r2SCAN meta-GGA gives the Ni-Pt compound Ni2Pt3 [R-3m, #166] a computed band gap with spin-orbit coupling of 0.00 eV.
HSE06 hybrid DFT predicts that K2SnAsO [P21/m] has a computed band gap with spin-orbit coupling of 0.00 eV.
r2SCAN meta-GGA predicts that the Ba-Pd-Pt-Au compound Ba2PdPtAu6 [C2/m, #12] has a computed band gap with spin-orbit coupling of 0.00 eV.
r2SCAN meta-GGA predicts that the chromium iron tin carbide CrFe2SnC [C2/m, #12] has a computed band gap with spin-orbit coupling of 0.00 eV.
r2SCAN+rVV10 predicts that Bi3AsSe2 [C2/c, #15] has a computed band gap with spin-orbit coupling of 0.00 eV.
r2SCAN meta-GGA predicts that Pt3Au2Ga2 [R-3m] has a computed band gap with spin-orbit coupling of 0.00 eV.
r2SCAN meta-GGA gives the Sr-Au-In compound SrAu5In [I-4m2, #119] a computed band gap with spin-orbit coupling of 0.00 eV.
r2SCAN meta-GGA predicts that Au5Ge2Bi2 [C2/m, #12] has a computed band gap with spin-orbit coupling of 0.00 eV.
HSE06 hybrid DFT predicts that the silver zinc antimonide AgZnSb [Aem2, #39] has a computed band gap with spin-orbit coupling of 0.00 eV.
r2SCAN meta-GGA predicts that the Zr-Pt compound Zr7Pt3 [P6_3mc, #186] has a computed band gap with spin-orbit coupling of 0.00 eV.
r2SCAN meta-GGA predicts that the Sc-Ni-Sn compound ScNi6Sn6 [P6/mmm, #191] has a computed band gap with spin-orbit coupling of 0.00 eV.
r2SCAN+rVV10 gives the thulium scandium indium telluride TmSc2In3Te6 [C2/m, #12] (remark: 4f levels left out) a computed band gap with spin-orbit coupling of 0.00 eV.
r2SCAN meta-GGA gives the sodium thallium iridium oxide Na2Tl2IrO6 [C2/m, #12] a computed band gap with spin-orbit coupling of 0.00 eV.
HSE06 hybrid DFT predicts that Y4GeTe3 [Cmmm] has a computed band gap with spin-orbit coupling of 0.00 eV.
r2SCAN meta-GGA predicts that the Hf-Au-Al compound Hf2AuAl3 [R-3m, #166] has a computed band gap with spin-orbit coupling of 0.00 eV.
r2SCAN meta-GGA predicts that the strontium plutonium zirconium nitride Sr2PuZrN4 [P2/m, #10] has a computed band gap with spin-orbit coupling of 0.00 eV.
r2SCAN meta-GGA gives the lithium indium uranium selenide Li3InU3Se8 [R-3m, #166] a computed band gap with spin-orbit coupling of 0.00 eV.
r2SCAN meta-GGA predicts that the Cu-Au-Al compound Cu2Au4Al3 [C2/c, #15] has a computed band gap with spin-orbit coupling of 0.00 eV.
r2SCAN meta-GGA gives the Sr-Ir-Ga compound SrIr2Ga2 [Fddd, #70] a computed band gap with spin-orbit coupling of 0.00 eV.
HSE06 hybrid DFT predicts that Cs3Tl2Br5Cl2 [I4/mmm] has a computed band gap with spin-orbit coupling of 0.00 eV.
r2SCAN meta-GGA gives EuNpO4(OH)·H2O [P-1, #2] a computed band gap with spin-orbit coupling of 0.00 eV.
r2SCAN meta-GGA gives hexagonal HfB2 a computed band gap with spin-orbit coupling of 0.00 eV. In experiments on HfB2 (P6/mmm), the band gap is 0 eV (a metal, no gap).
r2SCAN meta-GGA predicts that the uranium hafnium zirconium nitride U3Hf2ZrN6 [C2/m, #12] has a computed band gap with spin-orbit coupling of 0.00 eV.
r2SCAN meta-GGA predicts that the Ti-Ta-Zn compound TiTaZn4 [F-43m, #216] has a computed band gap with spin-orbit coupling of 0.00 eV.